Calculated properties

We ran r2SCAN+rVV10 on Rb2HCl (space group R-3m, #166) and found that its m* of holes parallel to the (001) plane is 5.1 m_e.
When AlIrO4 (space group Cmmm, #65) is calculated with r²SCAN, the density of states at the Fermi level is 0.033 per eV per atom.
When Ba4HfNb9O18 (space group P4/mmm, #123) is calculated with r²SCAN, the position of the reflectivity dip is 480 nm and the reflectivity at the dip wavelength is 22 %.
When La3Ni6Rh2Pt (space group R-3m, #166) is calculated with r²SCAN, the average QTAIM atomic volume of La is 19.5 Å3, the average QTAIM atomic volume of Ni is 13.8 Å3, the average QTAIM atomic volume of Rh is 16.8 Å3 and the average QTAIM atomic volume of Pt is 21.1 Å3.